We ran finite-field PBEsol on those unreacted O-H bonds that were held in place (4 per cell) around the step O-H* + SiCl4 → O-SiCl3* + HCl on a-SiO2 terminated by OH at an areal density of 4.1 nm⁻² (simulation cell of 1.5 nm²) (remark: not checked against measurements; one small patch, and a learned potential made the glass; another conformer than in r2SCAN+rVV10; the product may have lower forms; each bond is taken as a local mode) and found that its summed infrared intensity of their stretches (after the step, field normal to the surface) is 38 km/mol.